compound	space group	system	functional	result
In1 O3 V1	Pcca	-	r²SCAN+U	density 6.04 g/cm³; energy above competing phases 37 meV/atom
LiZn2ScS4	P3m1	compare: mixture	LDA against the same mixture relaxed again	energy in LDA above the mixture of its competing phases 31 meV per atom